NiWSi [Pnma], (0 0 1) surface plane, 10.4 Å film by HISS => vacuum work function 4.61 eV
NiYMg₂, film, in (001) orientation,, about 12 Å thick (on the ordered crystal's own axes), with In for the outermost Mg by LDA => vacuum work function 4.24 eV
Sc2Cu2In [P4/mbm], (100) surface, 14.3 Å film by AM05 => vacuum work function 2.94 eV
AlNi₂Nb [P4/mmm], (1 1 0) surface plane, 9.8 Å film by HSE06 => vacuum work function 4.35 eV
Rh₂IrTi₃ [P4/mmm], (1 0 1) surface plane, 8.4 Å film by r²SCAN+D3(BJ) => vacuum work function 3.64 eV
RuTiZr₂N₄ [P2₁/m], (0 1 0) surface plane, 8.0 Å film by HSE06 => vacuum work function 3.01 eV
Ni₂Zr₂Sc [P4/mbm], (1 0 0) surface plane, 14.5 Å film by MS0 => vacuum work function 3.78 eV
In₄Rh₅Nb [P4/mmm], (1 1 0) surface plane, 8.6 Å film by WC => vacuum work function 4.39 eV